compound & space group & system & functional & remark & result \\
\hline
a shorted capacitor of wurtzite Al0.67Sc0.33N (0001) between Ti-ended TiN(111) electrodes & - & 8 cation planes thick, ordered alloy with zigzag chains of the rarer cation, rock-salt TiN strained to fit the film, abrupt single-domain model, with 1/3 N removed for each outermost cation at its top interface, polarized toward the top interface & LDA on r²SCAN+rVV10 geometries & not checked against measurements; the electrode is strained by up to 5.6%; includes any change in the interface's reconstruction & energy change from the stoichiometric interface (relative to N2 at 0 K, uncorrected) 3.44 eV per N removed \\
180° domain boundary on (10-10) in wurtzite SiC & - & (10-10) inversion domain boundary, IDB* structure, ε_xx = ε_yy = +4% with z ∥ c & HSE06 on r²SCAN+rVV10 geometries & not checked against measurements; small changes of the gap are unreliable & computed band gap (of a single domain, on the supercell's k-mesh) 3.12 eV; computed band gap (with the walls, on the supercell's k-mesh) 3.01 eV; valence band edge relative to a single domain's 0.09 eV; conduction band edge relative to a single domain's -0.02 eV \\
V_O near the interface of an amorphous Al2O3 layer on bixbyite In2O3(001) & - & layer: amorphous Al2O3, distance from interface 1: 1.2 Å, bonded atoms: 2 Al + 1 In & TASK & one site in one model; shallow levels aren't counted; a lower structure may be missing & stable charge across the gap of bixbyite In2O3 2 e \\
gaseous V(SH)4 & - & name: tetrakis(sulfanyl)vanadium & binary-encounter-Bethe (BEB) theory on Hartree-Fock orbitals with an ωB97M-V threshold & not checked against measurements; its ionization threshold is unsure; Hartree-Fock's electronic state may differ from DFT's & total electron-impact ionization cross section at 70 eV 18.4 Å²; total electron-impact ionization cross section at 100 eV 17.5 Å²; total electron-impact ionization cross section at 200 eV 13.4 Å²; total electron-impact ionization cross section at 500 eV 7.64 Å²; total electron-impact ionization cross section at 1000 eV 4.58 Å² \\
a free-standing (111) film of 5 cation layers cut from polar orthorhombic (Pca21) HfO2 & - & polar axis c, with 1 × (O replaced by N on the positive face and O replaced by F on the negative face) per 45 Å² cell & r²SCAN+rVV10 & the same calculation in HSE06 missed its lab check; the k-mesh can miss a band edge & ionisation energy (from the bulk band edge, polarization's positive face) 6.89 eV; ionisation energy (from the bulk band edge, polarization's negative face) 7.27 eV \\
hydroxylated α-Al2O3(0001) surface with 15.3 bridging OH groups per nm² & - & Al atom (bonded to F and 2 C, and to O of the surface) of intact adsorbed AlMe2F, θ = 0.73 nm⁻² & r²SCAN ΔSCF on r²SCAN+rVV10 geometries & not checked against measurements & core-level Al 2p3/2 binding-energy shift (relative to Al bonded to F and 2 C in gaseous AlMe2F) -2.77 eV; initial-state part of the Al 2p3/2 shift (relative to Al bonded to F and 2 C in gaseous AlMe2F) -1.54 eV; final-state (screening) part of the Al 2p3/2 shift (relative to Al bonded to F and 2 C in gaseous AlMe2F) -1.23 eV \\
ZrO2 & P42/nmc & P on O's site, with the pure elements as reservoirs & rev-vdW-DF2 with HSE06 band edges & an unsure finite-size correction; not checked against measurements & formation energy with Fermi level in mid gap 3.82 eV; most stable charge with Fermi level in mid gap 7 e \\
gaseous Zr(OH)3 & - & name: trihydroxozirconium & ωB97M-V//ωB97X-D3(BJ) & - & change in the cation's energy on relaxing from the neutral's geometry -0.23 eV; change in the anion's energy on relaxing from the neutral's geometry -0.07 eV \\